First-principles data

| formula | symmetry | theory | formation energy from the elements [eV/atom] |
|---|---|---|---|
| orthorhombic Sr₂Ni₉Sn | Cmmm | r²SCAN | 0.0 |